Computed values

TiMoN$_2$ (P$\bar{6}$m2) was studied in PET-OMat-S (machine-learned potential), where its bulk modulus equals 292 GPa.
Within PBE+D3(BJ), HfSe$_2$ (Pa$\bar{3}$) is found to have a formation energy of -1.05 eV per atom.
Cd$_3$GaN (Pm$\bar{3}$m) was studied in PET-OMat-S (machine-learned potential), where its volume equals 20.2 Å³ per atom.
Zn$_2$GeSiN$_4$ (Pc) ([001] axis strained by -1.5%, remaining dimensions unchanged) was studied in GGA-PBE, where its computed band gap equals 2.60 eV.
Within GGA-PBEsol, Cs$_2$O$_6$IBr (Cm) ((001) in-plane biaxial strain of -1%) (remark: without LO-TO splitting) is found to have a highest zone-center phonon frequency of 784 cm⁻¹.
Within GGA-PBEsol, NaLiTiMoO6 (R3) is found to have a lattice constant a of 5.266 Å, a lattice constant c of 13.47 Å, a density of 4.153 g/cm³ and a mean distance to the nearest neighbour of 1.894 Å.
wurtzite MgO (P6$_3$mc) (uniaxially strained by -2.4% along [1$\bar{1}$00]) was studied in SCAN, where its energy relative to the unstrained cell equals 2.744 meV/atom and its uniaxial stress, positive in tension equals -3.029 GPa.
Sr$_2$TiZrO$_6$ (P4/mmm) was studied in GGA-PBEsol, where its volume equals 12.9 Å³ per atom.
Within GGA-PBE, TaIr$_2$Ag (Fm$\bar{3}$m) is found to have a volume of 16.0 Å³ per atom.
Within GW (G0W0 from PBE), CdHgS2 (P-4m2) (-2.25% biaxial strain in the (001) plane) is found to have a computed band gap of 0.69 eV.
Within GGA-PBE, SnGeO$_4$ (Cmmm) (uniaxially strained by -3% along [001]) is found to have a computed smallest direct gap of 0.263 eV.
SrNbO$_2$Te (P4/mmm) was studied in LDA, where its bulk modulus equals 112 GPa.